First-principles data

r2SCAN+rVV10 predicts that NiCu5Al4 in P3m1 has a near-Fermi-level density of states (DOS, window half-width ≈ 0.2 eV) of 0.421 states/eV per atom, an electron spin polarization in an energy window around EF of -20.25 % and a largest single-site spin moment (m_max) of 0.581 μ_B. DFT (r2SCAN) gives CuSn3 in Pm-3m (on the lattice of CuIn3) (remark: doubtful) a near-Fermi-level density of states (DOS, window half-width ≈ 0.2 eV) of 0.313 states/eV per atom and an average vF of 10.22 10⁵ m/s. DFT-PBEsol predicts that CoGe2HfNb in C2/m, no. 12 ((001)-plane biaxial strain: -1%) has a near-Fermi-level density of states (DOS, window half-width ≈ 0.2 eV) of 0.521 states/eV per atom, an elastic strain energy of 2.996 meV atom⁻¹ and an average in-plane stress (σxx + σyy)/2 (tensile > 0) of -3.085 GPa. DFT (r2SCAN) predicts that CaScAl6 in P4/mmm (+3% biaxial strain in the (001) plane, other dimensions held) has a near-Fermi-level density of states (DOS, window half-width ≈ 0.2 eV) of 0.344 states/eV per atom, an elastic strain energy of 18.61 meV atom⁻¹ and an average in-plane stress (σxx + σyy)/2 (tensile > 0) of 5.096 GPa. WC gives CaNiSnGe2 in I4mm a near-Fermi-level density of states (DOS, window half-width ≈ 0.2 eV) of 0.360 states/eV per atom. DFT (r2SCAN) gives Co5W in Cmmm, no. 65 a near-Fermi-level density of states (DOS, window half-width ≈ 0.2 eV) of 0.869 states/eV per atom, an electron spin polarization in an energy window around EF of -41.46 % and a largest single-site spin moment (m_max) of 1.690 μ_B. DFT-PBEsol predicts that IrPd3Ni in Cm has a near-Fermi-level density of states (DOS, window half-width ≈ 0.2 eV) of 1.667 states/eV per atom, an electron spin polarization in an energy window around EF of -1.17 % and a largest single-site spin moment (m_max) of 0.419 μ_B. DFT-PBEsol predicts that AlCuZr in P-62m, no. 189 has a near-Fermi-level density of states (DOS, window half-width ≈ 0.2 eV) of 0.439 states/eV per atom, a Voigt–Reuss–Hill shear modulus of 73.95 GPa, an E_VRH of 187.2 GPa, an elastic constant C11 of 215.2 GPa, an elastic constant C12 of 81.88 GPa and an elastic constant C13 of 103.7 GPa.